Simulation summary

DFT (PBEsol) run on rutile SnO₂, +1% biaxial strain parallel to (001) finished: strain-induced change in total energy = 1.959 meV/atom, ⟨σ_∥⟩ (tension positive) = 2.764 GPa
PET-OMat-S (machine-learned potential) run on Sn₃PbS₂Se₂, two-dimensional (2D) nanosheet, under an in-plane biaxial strain of +1.5% finished: strain-induced change in total energy = 2.935 meV/atom, mean in-plane 2D stress (positive = tensile) = 0.636 N/m
DFT (PBE) run on K3CO3F in R-3c, +2% biaxial strain in the (10-10) plane, other dimensions held finished: strain-induced change in total energy = 2.202 meV/atom, ⟨σ_∥⟩ (tension positive) = 1.087 GPa
PET-MAD-S 1.6 (machine-learned potential) run on Zr₂PtNiSn₂ in No. 160, +3% uniaxial deformation along [11̄00], cell otherwise fixed finished: strain-induced change in total energy = 11.02 meV/atom, axial stress under uniaxial loading (tensile positive) = 5.550 GPa